Computed values

dissociation of adsorbed CH3CH2OH into adsorbed CH3CHOH and H on CH2CHCH2-precovered Ru(0001) (2.9 CH2CHCH2 per nm²), cell cross-section 1.02 nm^2 by RPBE//rev-vdW-DF2 (remark: any barrier to entering the layer is left out) => transition-state level on the energy profile, with the gas-phase reactant as zero 1.48 eV
the reaction CH3CH2I* → CH3CHI* + H* on Mo(110) precovered with 10.7 F per nm², 1.12 nm² cell by optB88-vdW//rev-vdW-DF2 (remark: the same calculation in rev-vdW-DF2 missed its lab check on clean surfaces' barriers; the layer has a lower arrangement that the search missed; the layer rearranges into a higher form than its reference, and a lower one may exist; any barrier to entering the layer is left out) => transition-state level on the energy profile, with the gas-phase reactant as zero 0.22 eV